hybrid DFT (HSE06) run on K2AlBr5 (I4mm) finished: calculated lowest direct bandgap = 4.49 eV, calculated Eg^SOC = 4.43 eV
hybrid DFT (HSE06) run on SrPd2Sb2 (P4/nmm) finished: calculated energy gap = 0.00 eV; vs expt.: band gap = 0 eV (CaBe2Ge2 type, a metal, no gap)